{"compound": "Gd2Ga9", "space_group": "P-62m", "method": "DFT-r2SCAN", "magnetization M [μ_B/atom]": 0.0}
{"compound": "NaReO4", "space_group": "Pnma", "method": "DFT-HSE06", "magnetization M [μ_B/atom]": 0.0}
{"compound": "cesium sulfide", "space_group": "P4_2/mnm", "method": "r²SCAN+rVV10", "magnetization M [μ_B/atom]": 0.0}
{"compound": "CsKCo2O5", "space_group": "R-3m", "method": "DFT-r2SCAN", "magnetization M [μ_B/atom]": 0.0}
{"compound": "Ba2MnTiO6", "space_group": "R-3m", "method": "r²SCAN+U", "magnetization M [μ_B/atom]": 0.0}
{"compound": "Li3MgNi4O8", "space_group": "C2/m", "method": "DFT-r2SCAN", "remark": "the magnetic order is undecided", "magnetization M [μ_B/atom]": 0.3}
{"compound": "AcPt2Si", "space_group": "Cmcm", "method": "DFT-r2SCAN", "magnetization M [μ_B/atom]": 0.0}
{"compound": "GdBiO2Br2", "space_group": "P4mm", "method": "r²SCAN+rVV10", "magnetization M [μ_B/atom]": 0.0}
{"compound": "Co3Ni", "space_group": "Pm-3m", "method": "DFT-PBE", "magnetization M [μ_B/atom]": 1.4}
{"compound": "CaAg2Ge2", "space_group": "I4/mmm", "method": "DFT-r2SCAN", "magnetization M [μ_B/atom]": 0.0}
{"compound": "CeIr3B2", "space_group": "P6/mmm", "method": "DFT-PBE", "magnetization M [μ_B/atom]": 0.1}
{"compound": "tungsten(III) chloride", "space_group": "Pm-3m", "method": "r²SCAN+U+rVV10", "magnetization M [μ_B/atom]": 0.0}
{"compound": "AlHTe", "space_group": "Fdd2", "method": "DFT-r2SCAN", "magnetization M [μ_B/atom]": 0.0}
{"compound": "FeNi3Si2", "space_group": "P-3m1", "method": "DFT-r2SCAN", "magnetization M [μ_B/atom]": 0.0}
{"compound": "TaTe4I", "space_group": "P-1", "method": "r²SCAN+rVV10", "magnetization M [μ_B/atom]": 0.0}
{"compound": "LiBiBr6", "space_group": "P312", "method": "HSEsol", "magnetization M [μ_B/atom]": 0.0}